DFT results

- In2O3 in Pnma: r2SCAN meta-GGA (remark: doubtful: it includes the strain energy of another functional's geometry) energy relative to the Ia-3 structure 230.1 meV/atom
- rhombohedral La₂O₃ in R-3c: DFT-LDA (remark: doubtful: it includes the strain energy of another functional's geometry) energy relative to the Ia-3 structure 50.18 meV/atom